Simulation summary

When Ni on Si's site in 3C-SiC (F-43m) (charge +2, no free-carrier scattering, 1e20 defects/cm³) is calculated with HSE06 (partly with r²SCAN force constants) + T-matrix and Boltzmann transport (remark: the same calculation in r2SCAN missed its lab check on dopants that give free carriers; may not be converged in the phonon mesh; from a small supercell, whose images affect the defect strongly), the phonon thermal conductivity at 300 K with the defect's mass mismatch but unchanged force constants is 324 W/m-K. When a substitutional gold atom (Au_{C}) in cubic diamond (C) (neutral charge state, spin magnetic moment 3 μ_B) is calculated with r²SCAN + T-matrix and Boltzmann transport (remark: this method missed its lab check; leaves out scattering by the defect's spin or reorientation; rough, as it's largely extrapolated to long waves), the lattice thermal conductivity κ_L (300 K, 1e21 defects/cm³) is 85.3 W/m-K. When the carbon interstitial (C_{i}) in w-AlN (charge state +2, free-carrier scattering neglected, defect concentration 1 × 10²⁰ cm⁻³) is calculated with r²SCAN + T-matrix and Boltzmann transport (remark: this method missed its lab check on dopants that give free carriers; the defect's scattering is probably a little low), the κ_lat perpendicular to c at 300 K is 112 W/m-K and the κ_L ∥ c at 300 K is 115 W/m-K. When a silicon atom occupying a tin lattice site (Si_{Sn}) in tetragonal rutile SnO2 (direction-averaged value for charge-neutral defects) is calculated with HSE06 (partly with r²SCAN force constants) + T-matrix and Boltzmann transport (remark: the same calculation in r2SCAN missed its lab check), the lattice thermal conductivity at 300 K for a defect concentration of 1 × 10¹⁷ cm⁻³ is 47.7 W/m-K, the k_L (300 K, defect conc. 1e18 cm⁻³) is 47.6 W/m-K, the κ_L at 300 K with 1 × 10¹⁹ defects/cm³ is 46.5 W/m-K, the lattice thermal conductivity (LTC) with 1 × 10^20 defects/cm^3 at T = 300 K is 39.0 W/m-K and the lattice thermal conductivity κ_L (300 K, 1e21 defects/cm³) is 20.7 W/m-K. We ran r²SCAN + Boltzmann transport (3- and 4-phonon scattering) on β-Ga2O3 (C2/m) (averaged over crystallographic directions) (remark: not checked against measurements) and found that its κ_L (300 K, isotopically pure) is 18.9 W/m-K. We ran HSE06 (partly with r²SCAN force constants) + T-matrix and Boltzmann transport on a ruthenium atom occupying an aluminum lattice site (Ru_{Al}) in corundum (Al2O3) (charge state -1, free-carrier scattering neglected, defect concentration 1 × 10²⁰ cm⁻³) (remark: the same calculation in r2SCAN missed its lab check on dopants that give free carriers; the defect's scattering is probably a little low) and found that its κ_lat perpendicular to c at 300 K is 28.4 W/m-K and its κ_L ∥ c at 300 K is 29.0 W/m-K. We ran r²SCAN + T-matrix and Boltzmann transport on Sn on As's site in zinc-blende GaAs (F-43m) (charge -1, no free-carrier scattering, 1e20 defects/cm³) (remark: this method missed its lab check on dopants that give free carriers; the defect's scattering is probably a little low) and found that its κ_L (300 K, defect IFC perturbation only) is 35.3 W/m-K. We ran r²SCAN + T-matrix and Boltzmann transport on a selenium atom occupying a germanium lattice site (Se_{Ge}) in zincblende Ge0.5Si0.5 (modeled as ordered, q = +2 defects at 1E20/cm³, no phonon scattering by electrons or holes) (remark: this method missed its lab check on dopants that give free carriers; the real, disordered material conducts heat much less well) and found that its LTC at 300 K with a 20 nm boundary MFP is 9.29 W/m-K, its LTC at 300 K with a 100 nm boundary MFP is 23.8 W/m-K and its LTC at 300 K with a 1000 nm boundary MFP is 54.0 W/m-K.